{"formula": "amorphous mixed oxide of indium, gallium and zinc in the atomic proportions 4:1:1", "case": "Zn atom (bonded to 4 O; 2.33 Å from the defect) at interstitial H (charge +1; as a hydroxyl; nearest metals Zn at 2.3 Å, Ga at 2.5 Å, In at 2.6 Å, In at 3.4 Å and In at 3.4 Å)", "xc": "HSE06 on r2SCAN geometries", "remark": "such values missed their lab check; a learned potential made the glass; includes a lasting rearrangement of the glass", "C_Q (e²qQ/h) of ⁶⁷Zn [MHz]": 30.6}
{"formula": "one Ar atom on free-standing 1H-MoSe2 monolayer containing one O_Se substitution in the upper Se sublayer", "case": "at the transition state for permeation", "xc": "r2SCAN+rVV10", "remark": "bonds of the sheet break open; new bonds form within the sheet", "height h relative to the sheet's mid-plane (positive above) [Å]": -0.90, "off-center distance from the middle of the defect, parallel to the surface [Å]": 1.30, "QTAIM charge of Ar [e]": -0.06, "minimum Ar(guest)–Mo(sheet) distance [Å]": 2.44, "enlargement of the opening, measured as the mean in-plane movement of the guest's nearest neighbours away from it [Å]": 1.67, "maximum displacement d_max of any atom in the sheet [Å]": 1.68}
{"formula": "amorphous In-Ga-Zn oxide (In:Ga:Zn = 1:4:1)", "case": "O atom (bonded to 1 In and 2 Ga; 3.94 Å from the defect) at interstitial H (charge -1; as H on metal; nearest metals In at 1.9 Å, In at 2.1 Å, Ga at 2.8 Å, In at 3.0 Å and Ga at 3.0 Å)", "xc": "r²SCAN", "remark": "such values missed their lab check; a learned potential made the glass; usually not the lowest form at this charge", "¹⁷O NMR quadrupolar coupling parameter C_Q [MHz]": 6.01, "EFG asymmetry parameter η": 0.24}
{"formula": "gas-phase oxygen transfer Cu(hfac) + N2O → CuO(hfac) + N2", "case": "hfac: hexafluoroacetylacetonate", "xc": "r2SCAN-D4//ωB97X-D3(BJ)", "remark": "the same calculation in ωB97M-V missed its lab check on transition metals' reaction enthalpies", "enthalpy change from reactants to products at 298 K [kJ/mol]": -58.5}
{"formula": "otherwise clean InAs(111)B-2×2", "case": "reaction C2H5* → C2H5(g) (desorption of a radical) at a surface As adatom, an adjacent As free of adsorbates, cell area 1.92 nm²", "xc": "HSE06-D3(BJ)//r2SCAN+rVV10", "remark": "not checked against measurements", "ΔE_des [eV]": 0.94}
{"formula": "elementary step MoO2Br2* → MoO2Br* + Br* on the Br-precovered (7.4 per nm²) Si-terminated Mo3Si(110) surface", "case": "1.35 nm² of surface per periodic cell", "xc": "optB88-vdW//rev-vdW-DF2", "remark": "the same calculation in rev-vdW-DF2 missed its lab check on clean surfaces' barriers; only an estimate, as no saddle converged", "activation energy from the adsorbed reactant [eV]": 1.68, "transition-state level on the energy profile, with the gas-phase reactant as zero [eV]": 1.18}
{"formula": "defect complex V_O + 2 F near the heterointerface of an amorphous Al2O3 film on amorphous SiO2", "case": "distance from interface 1 into the amorphous SiO2: 1.7 Å", "xc": "HSE", "remark": "one site in one model; shallow levels aren't counted; includes a wider rearrangement of the stack; its depth differs with its charge", "stable charge state at the a-Al2O3 VBM [e]": 2, "stable charge state at the CBM of amorphous Al2O3 [e]": 0.00}
{"formula": "zinc-blende GaP", "sg": "F-43m", "case": "antisite gallium on the phosphorus sublattice, charge -1, spin 1/2, about Cs symmetry, nucleus: P with 4 Ga at 2.35 to 2.37 Å, 3.97 Å from the atom with the most spin", "xc": "r2SCAN on HSE06 geometries", "remark": "the isotropic part lacks core polarization", "³¹P isotropic hyperfine interaction a_iso [MHz]": 44.2, "b(³¹P) (A∥ = a + 2b) [MHz]": 11.8}
{"formula": "Si(C2H5)(CH3)2-OSiH3 (cluster model of a silylated oxide or low-k film) undergoing Si-O bond cleavage by F⁻ in water", "case": "3 additional explicit waters, etchant concentration 1 mol/L, direct mechanism with no adduct formation, alternative to the lowest-energy path located", "xc": "ωB97M-V/SMD//B3LYP-D4", "remark": "this method missed its lab check", "Gibbs energy of activation at 25 °C taken as the largest increase from the reactants or any preceding minimum [kJ/mol]": 91.4}
{"formula": "bare Ru(0001)", "case": "surface Ru atom (bonded to H and 9 Ru; level with the adsorbate-free surface's top heavy atom) beside intact adsorbed Ti(OiPr)4, coverage 0.63 per nm²", "xc": "r2SCAN on r2SCAN+rVV10 geometries", "Bader charge on Ru in the ground state [e]": -0.04, "final-state Bader charge of Ru, including the core-hole charge [e]": -0.31}
{"formula": "wurtzite ZnO", "case": "complex of a copper-for-zinc substitution and a sulfur-for-oxygen substitution, charge 0, spin 1/2, about Cs symmetry, nucleus: Cu with 3 O at 1.91 to 2.12 Å and 1 S at 2.22 Å, part of the defect and with the most spin", "xc": "PBEsol on HSE06 geometries", "remark": "not checked against measurements", "e²Qq/h for ⁶³Cu [MHz]": 80.5}
{"formula": "amorphous HfO2 with 6.7 F atoms/nm²", "case": "surface O atom (bonded to O and 3 Hf; 4.7 Å below the adsorbate-free surface's top heavy atom; one of 2 alike) beside reacted F2 (split into 2 × F (on Hf)), coverage = 0.84/nm2", "xc": "PBEsol ΔSCF on r2SCAN+rVV10 geometries", "remark": "its lab check passed, but had no case like this; one small patch, and a learned potential made the glass; the surface is metastable, as it has a lower form; other products may be lower; less sure, as electrons probably drifted into a level that the hole pulls down", "O 1s core ionization energy (relative to the vacuum level of the surface with no adsorbate, calibrated using one experimental peak) [eV]": 538.15, "O 1s binding energy shift relative to the substrate peak [eV]": 2.37}
{"formula": "ordered Ga0.75Al0.25P", "sg": "P-43m", "case": "iridium-for-aluminum substitution, chemically ordered alloy", "xc": "r²SCAN", "d_min(Ir–P), q = +2 [Å]": 2.28, "Ir displacement from the ideal lattice site, charge state +2 [Å]": 0.02, "d_min(Ir–P), q = +1 [Å]": 2.29, "Ir displacement from the ideal lattice site, charge state +1 [Å]": 0.08}
{"formula": "a-SiO2 on a-InGaZnO4", "case": "added N atom (bonded to 1 O at 1.43 Å, 1 Si at 1.83 Å and 2 In at 2.12 to 2.13 Å; 1.9 Å into the amorphous InGaZnO4 from the interface) at an O vacancy with 2 N in place of 2 O beside it (charge +2; 1.1 Å into the amorphous InGaZnO4 from the interface) in a stack", "xc": "PBEsol ΔSCF on HSE06 geometries", "remark": "atoms' shifts narrowly missed their lab check; one small model of the interface; includes a wider rearrangement of the stack; an unsure alignment", "N 1s peak position (binding energy, amorphous InGaZnO4 VBM at zero, calibrated to one experimental peak) [eV]": 397.78}
{"formula": "hydroxylated bixbyite In2O3(111), with 3.4 bridging OH per nm²", "case": "reaction O-InMe2* + O3 → O-InMe(OOOMe)* (oxidant's insertion; following O-H* + InMe3 → O-InMe2* + CH4; the grafted In is bonded to one O and one OH of the surface), 1.78 nm² cell", "xc": "HSE06-D3(BJ)//r2SCAN+rVV10", "remark": "not checked against measurements; a barrierless path may exist; one determinant describes ozone poorly; the saddle may be that of another motion; the surface has already gained unpaired spins", "activation energy from the adsorbed state [eV]": 0.14}
{"formula": "bare Pt(111) facet", "case": "reaction AlCl3 → AlCl2* + Cl* (dissociative adsorption), cell cross-section 1.07 nm² parallel to the surface", "xc": "rev-vdW-DF2//r2SCAN+rVV10", "remark": "r2SCAN+rVV10 missed its lab check on barriers; its electronic state is in doubt", "activation energy from the adsorbed state [eV]": 0.34, "ΔETS with reactants at infinite separation as reference [eV]": -1.41, "activation energy for the back reaction [eV]": 0.12}
{"formula": "SiN(C(CH3)(NCH(CH3)2))(CH(CH3)2) adsorbed on Ni/Si-terminated NiSi(010) (axes b < a < c)", "xc": "rev-vdW-DF2", "remark": "this method missed its lab check; the surface itself rearranges", "formation energy relative to CH4(g), NH3(g), SiH4(g) and H2(g) [eV]": 4.19}
{"formula": "interstitial O near the interface of SiO2 on 4H-SiC(11-20)", "case": "0.6 Å into the amorphous SiO2 from interface 1, bonded to 2 Si at charge +2, bonded to 2 Si at charge -2", "xc": "HISS", "remark": "one site in one model; the defect moves or rebonds away from this site; the same calculation in HSE06 missed its lab check", "effective U for charge state +1 [eV]": -0.19}
{"formula": "VSi2", "sg": "P6222", "case": "unsupported nanowire of diameter 0.97 nm with its axis along [2-1-10], made, V9Si18 per period, 27 atoms in total", "xc": "RPBE on rescaled r2SCAN geometries", "remark": "not checked against measurements; partly reconstructed from the ideal cut", "E − E_bulk per atom at 0 K [eV atom⁻¹]": 0.629, "(E − E_bulk)/A at 0 K (A the nominal surface area) [J/m^2]": 1.92}
{"formula": "Ga(OH)2(H2O)-PH2 + H2O2 reaction in water (Ga–P bond oxidation, cluster model of GaP)", "case": "3 additional explicit water molecules, 1 M etchant, stepwise oxidation", "xc": "LC-ωPBE-D3(BJ)/SMD//B3LYP-D4", "remark": "this method missed its lab check; the change with temperature is unreliable; the metal has fewer neighbors than in many solids, so may react far more easily than its film; the metal may hold too few waters; ωB97M-V's barriers on metals are below measured ones", "log10 k (Eyring, per bond, k in s⁻¹, 80 °C, 1 M etchant)": -5.6}
{"formula": "2H-MoS2", "case": "complex of a carbon-for-sulfur substitution and a carbon-for-sulfur substitution, 2H polytype, at the measured lattice, charge 0, D3h symmetry, local vibrational mode: the 3rd highest of 5, shared by the defect's C and C, 2-fold degenerate", "xc": "RPBE", "harmonic vibrational frequency [cm^-1]": 615}
{"formula": "amorphous mixed oxide of indium, gallium and zinc in the atomic proportions 3:2:1", "case": "O atom (bonded to 2 In and 1 Ga; 2.58 Å from the defect) at interstitial H (charge +1; as a hydroxyl; nearest metals In at 2.6 Å, In at 2.7 Å, In at 2.7 Å, Ga at 2.8 Å and In at 3.0 Å)", "xc": "r²SCAN", "remark": "not checked against measurements; a learned potential made the glass; without the cell's charged background, about 0.2 eV higher per unit of positive charge; with the core hole its sign may differ", "O 1s binding energy shift in the initial-state approximation, relative to the O mean in the pristine film [eV]": -0.18, "initial-state contribution to the O 1s binding energy shift, referenced to the same atom with no defect present [eV]": 0.25}
{"formula": "hexagonal wurtzite-phase CdSe, space group P6₃mc (No. 186), with Cl on 6.25% of the Se sites (1.1×10^21 cm^-3)", "case": "periodically repeated neutral impurity, at the pure host's r2SCAN+rVV10 lattice constants, SOC not included", "xc": "r²SCAN", "remark": "the same calculation in HSE06 missed its lab check", "theoretical doping-induced band gap change between the host-like band edges [eV]": -0.100}
{"formula": "low-density a-InGaZnO4 (ρ = 5.24 g/cm³)", "case": "O atom (neighbours Ga at 1.87 Å (which has 4 O), Zn at 1.89 Å (3 O), Zn at 2.06 Å (4 O), Zn at 2.12 Å (4 O); 3.26 Å from the defect) at an O vacancy (charge +2; the missing O was bonded to 2 Ga and 2 Zn; nearest metals Zn at 1.8 Å, Zn at 2.5 Å, Ga at 2.5 Å, Ga at 2.6 Å and Zn at 3.5 Å)", "xc": "LAK with a full core hole on r2SCAN geometries", "remark": "such values missed their lab check; a learned potential made the glass; includes a lasting rearrangement of the glass", "chemical shift of the O K absorption edge onset vs. the same atom with the defect absent [eV]": -0.11, "O K-edge absorption centroid shift relative to the same atom without the defect [eV]": 0.41}
{"formula": "surface decomposition of CH3CH* to CH2CH* + H* on the Al termination of NiAl(100)", "xc": "r2SCAN+rVV10//rev-vdW-DF2", "remark": "the same calculation in rev-vdW-DF2 missed its lab check", "activation energy from the adsorbed reactant [eV]": 0.98}
{"formula": "Sr single atom + 2 V_S (adjacent, both top layer) in free-standing 1H-WS2 monolayer", "xc": "HSE06+rVV10 on r2SCAN+rVV10 geometries", "remark": "the same calculation in r2SCAN+rVV10 missed its lab check", "binding energy at the most stable site, relative to the free atom (positive = bound) [eV]": 4.03, "transition-state energy for penetration relative to the free atom [eV]": 5.02, "ΔE_min (ref. adatom on pristine sheet) [eV]": -2.98, "transition-state energy of through-layer migration, adatom on the pristine layer as reference [eV]": 6.07}
{"formula": "amorphous In-Zn-O with In:Zn = 2:1", "case": "In atom (neighbours O at 2.05, 2.12, 2.14, 2.27 and 2.45 Å; H at 1.87 Å; nearest metal Zn at 3.25 Å; 1.87 Å from the defect) at an O vacancy holding two H (charge +2; as one H on metal and a hydroxyl; the missing O was bonded to 4 In; nearest metals In at 1.9 Å, In at 2.0 Å, In at 2.4 Å, In at 2.6 Å and In at 3.3 Å)", "xc": "r²SCAN", "remark": "not checked against measurements; a learned potential made the glass; includes a lasting rearrangement of the glass; without the cell's charged background, about 0.2 eV higher per unit of positive charge; with the core hole its sign may differ", "In 1s binding energy shift in the initial-state approximation, relative to the In mean in the pristine film [eV]": -0.18, "initial-state contribution to the In 1s binding energy shift, referenced to the same atom with no defect present [eV]": 0.48}
{"formula": "MgO(111) surface carrying 13.1 bridging OH groups per nm²", "case": "band of the C-H stretch of CH3 bonded to N (the highest in wavenumber of 3 such; 3 modes per cell) at the reacting site after the step O-H* + Hf(NMe2)4 → O-Hf(NMe2)3* + HNMe2, cell covering 0.9 square nanometres", "xc": "GGA-PBEsol", "remark": "not checked against measurements; the product may have lower forms; rough, from few k-points", "IR band intensity per simulation cell (sum over both field directions parallel to the surface) [km/mol]": 57}
{"formula": "baddeleyite (ZrO2)", "case": "complex of a calcium-for-zirconium substitution and a germanium-for-zirconium substitution, charge -2, atom: O with 1 Ge at 1.82 Å, 1 Zr at 2.10 Å and 1 Ca at 2.34 Å, 1.8 Å from the defect", "xc": "HSE06 ΔSCF on r2SCAN geometries", "remark": "such values missed their lab check", "O 1s binding energy shift with respect to the corresponding site in the pristine bulk [eV]": -0.57, "O 1s core-level shift with respect to the site-averaged pristine bulk value [eV]": -0.82}
{"formula": "reactant complex of the gas-phase protolysis Pt(CH3)2(cod) + CH3CH(CH3)OH → Pt(CH3CH(CH3)O)(CH3)(cod) + CH4", "case": "singlet; cod: 1,5-cyclooctadiene", "xc": "r2SCAN-D4//ωB97X-D3(BJ)", "remark": "not checked against measurements", "ΔH_298 with respect to the isolated reactants [kJ/mol]": -29.5}
{"formula": "MgF2(110)", "case": "reaction Mg(THF)* + 2 F* → Mg vacancy + MgF2(THF)(g) at a top Mg atom (originally bonded to 5 F), 1.58 nm² cell", "xc": "ωB97M-V//r2SCAN+rVV10", "remark": "not checked against measurements", "desorption energy of the volatile etch product [eV]": 6.09}
{"formula": "ordered In0.5Al0.5P", "sg": "P-4m2", "case": "chromium-for-indium substitution", "xc": "r2SCAN with HSE06 band edges", "remark": "less sure for a partly filled d or f shell; this method missed its lab check", "charge-state transition level (+1/0) referenced to the VBM [eV]": 0.50, "charge-state transition level (+1/0) under the CBM [eV]": 1.76, "charge-state transition level (0/-1) referenced to the VBM [eV]": 1.26, "charge-state transition level (0/-1) under the CBM [eV]": 1.00}